{"compound": "CaLaCu4", "space_group": "Immm", "method": "r2SCAN", "D_calc [g cm⁻³]": 5.98, "energy relative to competing phases [meV per atom]": 16, "E_coh per atom [eV per atom]": 3.74, "DOS at EF [per eV per atom]": 0.60}
{"compound": "barium bismuth nitride Ba3BiN", "space_group": "#194", "method": "HSE06", "ΔEf [eV per atom]": -0.91}
{"compound": "palladium selenide Pd3Se8", "space_group": "#148", "method": "r2SCAN", "width of the hyperbolic energy window [eV]": 0.00, "chroma C*": 4, "lightness L*": 70, "a* (redness/greenness)": 0.00, "b* component in CIE L*a*b* color space": 4, "minimum plasma energy over polarizations [eV]": 2.77}
{"compound": "calcium orthostannate", "space_group": "#55", "method": "HSE06", "ΔEf [eV per atom]": -2.53}
{"compound": "(11-20)-oriented intermetallic LaPd2Al3 surface", "space_group": "#191", "method": "r2SCAN", "surface energy σ [J m⁻²]": 1.45}
{"compound": "barium niobium oxide Ba5Nb4O15", "space_group": "#164", "method": "DD-RSH-CAM with spin-orbit coupling", "calculated difference between the lowest direct and fundamental band gaps (E_dir − Eg) in DD-RSH-CAM [eV]": 0.02}
{"compound": "intermetallic MnGaAl2", "space_group": "#136", "method": "r2SCAN, with independent particles", "thin-film extinction coefficient (k) at λ = 365 nm": 2.77, "Re(ñ) of the film at 365 nm": 3.80}
{"compound": "manganese nickel arsenide MnNiAs", "space_group": "#189", "method": "r2SCAN", "ΔEf [eV per atom]": -0.40}